First-principles data

| compound | case | theory | remark | isotropic hyperfine parameter A<sub>iso</sub> of ¹⁴N [MHz] | dipolar hyperfine coupling T of ¹⁴N (A∥ = A<sub>iso</sub> + 2T) [MHz] | ¹⁴N quadrupole coupling constant e²qQ/h [MHz] | Voronoi atomic spin population ρ [electrons] |
|---|---|---|---|---|---|---|---|
| aluminium nitride | lithium substituting for aluminum complexed with an interstitial hydrogen atom (Li<sub>Al</sub>–H<sub>i</sub>), charge +1, spin 1, about Cs symmetry, nucleus: N with 4 Al at 1.87 to 1.90 Å, 2.91 Å from the atom with the most spin, mean of 2 alike | PBEsol on HSE06 geometries | the ground state is unsure | 0.84 | 1.79 | 0.34 | 0.067 |